## Ir(111) slab with a p(2×2) array of O adatoms in threefold fcc positions (¼ monolayer), surface Ir atom (bonded to O and 9 Ir, and to I of the adsorbate; 1.1 Å below the adsorbate-free surface's top heavy atom; one of 3 alike) beside intact adsorbed HfI4, adsorbed at a surface density of 0.98 × 10¹⁴ per cm²
r2SCAN ΔSCF on r2SCAN+rVV10 geometries results
remark: its lab check passed, but had no case like this; partly dissociated, with a bond stretched by over 18%; at best metastable, as a reacted form is lower; a bond of the surface opens
core-level Ir 4f7/2 binding energy (from the Fermi level, calibrated to one measured line): 60.68 eV
core-level Ir 4f7/2 binding-energy shift (relative to the substrate's own line): -0.13 eV
initial-state part of the Ir 4f7/2 shift (relative to the substrate's own line): -0.13 eV
final-state (screening) part of the Ir 4f7/2 shift (relative to the substrate's own line): 0.00 eV